First-principles data

1. BaNi₂Sn₂ in No. 129: r2SCAN calculated band gap 0.00 eV
2. RbHg2F in Cmcm: HSE06 calculated band gap 0.48 eV
3. RbBa₄F₁₀ in No. 139: HSE06 calculated band gap 0.00 eV
4. Sc2FeSnC in P4/mmm: HSE06 calculated band gap 0.00 eV
5. Rb₃Bi₂ScS₆ in No. 12: HSE06 calculated band gap 2.56 eV
6. SrY₂CrN₄ in No. 63: HSE06 calculated band gap 1.04 eV
7. Ba₂Zn₂P₃ in No. 12: HSE06 calculated band gap 0.60 eV
8. C₁₄H₈Cl₂N₄O₂ in No. 12: HSE06 calculated band gap 4.62 eV